First-principles data

bare Mo(110), one impact of a neutral 50 eV Ar atom, incident at 55° from the normal, on a line that passes 1.26 Å from Mo at the top and 1.00 Å from Mo at the top, slab at 0 K, depths below the host's highest atom, negative above it by r²SCAN molecular dynamics (remark: one trajectory, not a mean) -> potential energy gained by the system at time 78.8 fs 11.09 eV, potential energy gained by the system at time 121.4 fs 11.90 eV, potential energy gained by the system at time 289.4 fs 4.73 eV
H/Si(100)-(2×1) (1 H per dimer atom) + HCl (2.5 nm⁻²), recoil ejection of SiHCl from the surface, single trajectory, recoil energy 7.115 eV, whole SiHCl group kicked along the outward surface normal, 2 Si–Si bonds to the surface, group's Si atom 3.12 Å below the topmost atom, 1.18 nm² cell, 0 K by r²SCAN molecular dynamics -> potential energy gained by the system at time 12.81 fs 0.97 eV, potential energy gained by the system at time 25.02 fs 2.24 eV, potential energy gained by the system at time 40.3 fs 3.51 eV, potential energy gained by the system at time 60.1 fs 4.80 eV, potential energy gained by the system at time 97.5 fs 5.68 eV, potential energy gained by the system at time 143.7 fs 5.06 eV
aminated monoclinic HfO<sub>2</sub>(001) with 3.8 bridging NH<sub>2</sub> and 3.8 bridging OH per nm², one impact of a neutral 25 eV Ar atom, normal impact, aimed 0.1 Å from the top Hf atom, perpendicular distances of the path 1.90 Å to H 1.2 Å above the top and 1.82 Å to N 0.4 Å above the top, slab temperature 0 K, depth zero at the host's highest atom, positive into the slab, negative above by r²SCAN molecular dynamics (remark: one trajectory, not a mean) -> potential energy gained by the system at time 122.2 fs 7.53 eV
bare (100)-oriented MgO surface, one impact of a neutral 15 eV Ar atom, incident along the normal, aimed at a point 0.1 Å from the middle of the widest gap between the top atoms, on a line that passes 1.40 Å from O at the top and 1.45 Å from Mg at the top, slab at 0 K, depths below the host's highest atom, negative above it by r²SCAN molecular dynamics (remark: the total energy wasn't well conserved; one trajectory, not a mean) -> potential energy gained by the system at time 74 fs 12.25 eV, potential energy gained by the system at time 107 fs 6.81 eV, potential energy gained by the system at time 125 fs 3.66 eV, potential energy gained by the system at time 138.7 fs 5.53 eV, potential energy gained by the system at time 151.8 fs 5.23 eV, potential energy gained by the system at time 164.9 fs 4.78 eV